First-principles data

Li2 O4 P1 Tl1 in I-42m / mBJ / hole mass (harmonic mean over directions) 1.112 m_e
Al1 Li1 Se2 in R-3m / SCAN / hole mass (harmonic mean over directions) 0.510 m_e
Al1 As5 In5 Sb1 in P1 / DFT (r2SCAN) (remark: doubtful: the gap is so narrow that the bands may be inverted) / hole mass (harmonic mean over directions) 0.077 m_e
Sr2ScTaO6 in P4/mmm / TASK (remark: doubtful) / hole mass (harmonic mean over directions) 0.773 m_e
As4 Ga2 Mg1 Sn1 in I-42m / EV93 / hole mass (harmonic mean over directions) 0.168 m_e
Al1 In3 O4 in Amm2 / PBEsol+D3(BJ)-ATM (remark: doubtful) / hole mass (harmonic mean over directions) 0.324 m_e
Al2 Ru1 Zr1 in F-43m / DFT (r2SCAN) / hole mass (harmonic mean over directions) 0.451 m_e
Cd1 K2 S2 Te2 Th1 in P2/m / DFT (r2SCAN) / hole mass (harmonic mean over directions) 0.464 m_e / highest zone-centre vibration of the computed cell 252.2 cm⁻¹
Bi2 Br1 I1 Mg2 S4 in Cm / MS-B86bl (remark: doubtful) / hole mass (harmonic mean over directions) 1.022 m_e
Ca1 Ga2 O6 Ti1 in R3 / AM05 (remark: doubtful) / hole mass (harmonic mean over directions) 3.036 m_e
Br5 Fr2 Mo1 O1 in I4mm / HISS / hole mass (harmonic mean over directions) 1.298 m_e / shear modulus (Hill average) 4.70 GPa / Young's modulus (Hill average) 11.91 GPa / elastic constant C11 13.87 GPa / elastic constant C12 4.17 GPa / elastic constant C13 6.53 GPa
B2 C1 Se1 in I-42d / DFT (LDA) / hole mass (harmonic mean over directions) 0.350 m_e